DFT results

compound  space group  system  method  result
In4Ga3N7  Cm  Sn(In) (site 3 of 4), substituted fraction x = 1/12  PBEsol  theoretical gap between filled and empty levels 0.000 eV
MgB4 (magnesium tetraboride)  Pnma  Be(B) (5-fold site), substituted fraction x = 1/32  PBEsol  theoretical gap between filled and empty levels 0.000 eV
Ge47Se  C2  -  PBEsol  theoretical gap between filled and empty levels 0.000 eV
ordered In0.25Ga0.75Sb  Pm  Ge(Ga) (site 2 of 3), substituted fraction x = 1/12  HSE06  theoretical gap between filled and empty levels 0.000 eV
Na2ThF6  P-31m  V(Na)^×, simulation box of 27 atoms  PBEsol0  theoretical gap between filled and empty levels 0.000 eV; net spin moment of the cell 1 μB; largest spin moment on one atom 0.080 μB
KMgCuS2  P2/c  V(Cu)^×, simulation box of 40 atoms  RS-DDH  theoretical gap between filled and empty levels 2.391 eV; net spin moment of the cell 1 μB; largest spin moment on one atom 0.289 μB
LaSAt  R-3m  As(S), substituted fraction x = 1/8  DSH  theoretical gap between filled and empty levels 1.655 eV; net spin moment of the cell 1 μB; largest spin moment on one atom 0.506 μB
ZnSO4 (zinc sulfate)  Pnma  As(O) (site 2 of 3), with 6.25% arsenic  evGW0@r²SCAN  theoretical gap between filled and empty levels 3.301 eV